gas-phase oxidative addition of CH3OH to Pt(CH3)2(CO) to form PtH(CH3O)(CH3)2(CO) by ωB97M-V//ωB97X-D3(BJ) (remark: this method missed its lab check on transition metals' reaction enthalpies; a species has a lower, rearranged form; the path may end in a higher isomer of the product) → reaction enthalpy at 298 K 45.4 kJ/mol, Gibbs energy of reaction at 100 °C and 1 bar 110.4 kJ/mol, Gibbs energy of reaction at 200 °C and 1 bar 127.7 kJ/mol, Gibbs energy of reaction at 300 °C and 1 bar 144.7 kJ/mol, Gibbs energy of reaction at 400 °C and 1 bar 161.6 kJ/mol
α-quartz silica, P-on-Si substitution neighboring H at an interstitial site (P_Si–H_i), spin-polarized, total moment 1 μB at charge state -1 and 0 μB at charge state -2, not the lowest-energy structure but a metastable one at charge state -2 by HSE06 (remark: one charge is never the lowest (negative U); the pair isn't bound at some charges) → transition level above valence band (-1/-2) 7.44 eV, transition level below conduction band (-1/-2) 0.38 eV